Task: estimate the r2SCAN ΔSCF on r2SCAN+rVV10 geometries result for an F atom (bonded to B) of intact adsorbed BF3 on amorphous HfO$_2$ with 6.7 F atoms/nm² (surface concentration Γ = 0.84 nm⁻²) (remark: its lab check passed, but had no case like this; one small patch, and a learned potential made the glass; the surface is metastable, as it has a lower form).
Answer: F 1s binding energy (referenced to the vacuum level of the adsorbate-free surface, calibrated to one measured line) 691.78 eV

Q: What does r2SCAN ΔSCF on r2SCAN+rVV10 geometries give for an F atom (bonded to Cl) of intact adsorbed ClF3 on bare MgO (100) substrate (surface concentration Γ = 0.71 nm⁻²) (remark: its lab check passed, but had no case like this; at best metastable, as a reacted form is lower; less sure, as electrons probably drifted into a level that the hole pulls down)?
A: The F 1s binding energy (referenced to the vacuum level of the adsorbate-free surface, calibrated to one measured line) is 688.43 eV.

Task: estimate the r2SCAN ΔSCF on r2SCAN+rVV10 geometries result for an F atom (bonded to 2 In of the surface) of reacted ClF3 (split into Cl (on As and In), F (on Ga), F (on In) and F (on Ga and In)) on bare In0.5Ga0.5As(110) (coverage 0.69 per nm²) (remark: its lab check passed, but had no case like this; the alloy is an ordered stand-in; other products may be lower).
Answer: F 1s binding energy (referenced to the vacuum level of the adsorbate-free surface, calibrated to one measured line) 689.00 eV

Task: estimate the PBEsol ΔSCF on r2SCAN+rVV10 geometries result for an F atom (in F5Mo; bonded to Mo; one of 2 alike) of reacted MoF6 (split into F5MoO (with O from the slab, on La) and F (on La)) on bare hexagonal La2O3(0001) (coverage 0.83 per nm²) (remark: its lab check passed, but had no case like this; other products may be lower; a little less sure, as it converged slowly).
Answer: F 1s binding energy (referenced to the vacuum level of the adsorbate-free surface, calibrated to one measured line) 690.31 eV

Task: estimate the PBEsol ΔSCF on r2SCAN+rVV10 geometries result for an F atom (bonded to Al of the surface) of reacted CF2 (split into CF (on Al and O) and F (on Al)) on bare amorphous Al2O3 (coverage 0.90 per nm²) (remark: its lab check passed, but had no case like this; one small patch, and a learned potential made the glass; other products may be lower).
Answer: F 1s binding energy (referenced to the vacuum level of the adsorbate-free surface, calibrated to one measured line) 690.22 eV

Task: estimate the HSE06 ΔSCF on r2SCAN+rVV10 geometries result for an F atom (bonded to C, and to Zr of the surface) of intact adsorbed CHF3 on bare monoclinic ZrO2(-111) (coverage 0.75 per nm²) (remark: its lab check passed, but had no case like this).
Answer: F 1s binding energy (referenced to the vacuum level of the adsorbate-free surface, calibrated to one measured line) 693.75 eV

Task: estimate the PBEsol ΔSCF on r2SCAN+rVV10 geometries result for an F atom (in F4Mo; bonded to Mo, and to Ti of the surface) of reacted MoF6 (split into F4MoO (with O from the slab, on O and Ti) and 2 × F (on Ti)) on clean rutile-TiO$_2$(110) slab (surface concentration Γ = 0.87 nm⁻²) (remark: its lab check passed, but had no case like this; other products may be lower).
Answer: F 1s binding energy (referenced to the vacuum level of the adsorbate-free surface, calibrated to one measured line) 690.34 eV

Task: estimate the r2SCAN ΔSCF on HSE06 geometries result for an added F atom (bonded to 1 Hf at 1.95 Å; 1.0 Å into the amorphous InGa3Zn2O8 from the interface) at an O vacancy with added 2 F (charge 0; 1.4 Å into the amorphous InGa3Zn2O8 from the interface) in a stack of amorphous HfO$_2$/amorphous InGa$_3$Zn$_2$O$_8$ heterostructure (remark: atoms' shifts narrowly missed their lab check; one small model of the interface; includes a wider rearrangement of the stack).
Answer: F 1s peak position (binding energy, amorphous InGa$_3$Zn$_2$O$_8$ VBM at zero, calibrated to one experimental peak) 682.03 eV

Q: What does HSE06 ΔSCF on r2SCAN+rVV10 geometries give for an F atom (bonded to Ge of the surface; one of 2 alike) of the adsorbed product of the step WF5* → WF4* + F* (earlier: WF6 dissociates at its bond to F) on clean Ge(100)-p(2×2) with buckled dimers (surface concentration Γ = 0.78 nm⁻²) (remark: its lab check passed, but had no case like this; the product may have lower forms; less sure, as electrons probably drifted into a level that the hole pulls down)?
A: The F 1s binding energy (referenced to the vacuum level of the adsorbate-free surface, calibrated to one measured line) is 688.40 eV.

Task: estimate the PBEsol ΔSCF on r2SCAN+rVV10 geometries result for an F atom (in F5W; bonded to W; accepting 2 H bonds from N; one of 4 alike) of the adsorbed product of the step N-H* + WF6 → N-WF5* + HF on TiN(111) with a full NH adlayer extending the nitrogen sublattice (surface concentration Γ = 1.08 nm⁻²) (remark: its lab check passed, but had no case like this; an idealized termination; the product may have lower forms).
Answer: F 1s core-level binding energy relative to E$_F$ (calibrated against one experimental peak) 684.98 eV

Q: What does r2SCAN ΔSCF on r2SCAN+rVV10 geometries give for an F atom (in F5W; bonded to W, and to Ga of the surface) of the adsorbed product of the step WF6 → WF5* + F* on bare GaN (10$\bar{1}$0) substrate (surface concentration Γ = 1.01 nm⁻²) (remark: its lab check passed, but had no case like this; the product may have lower forms)?
A: The F 1s binding energy (referenced to the vacuum level of the adsorbate-free surface, calibrated to one measured line) is 690.85 eV.

Task: estimate the r2SCAN ΔSCF on r2SCAN+rVV10 geometries result for an F atom (in F5Mo; bonded to Mo; one of 3 alike) of reacted MoF6 (split into F5MoO (with O from the slab, on Zn) and F (on Zn)) on ZnO(10$\bar{1}$0) (wurtzite), fluorinated, 11.9 F per square nanometre (surface concentration Γ = 0.75 nm⁻²) (remark: its lab check passed, but had no case like this; the surface is metastable, as it has a lower form; other products may be lower; less sure, as electrons probably drifted into a level that the hole pulls down).
Answer: F 1s binding energy (referenced to the vacuum level of the adsorbate-free surface, calibrated to one measured line) 691.92 eV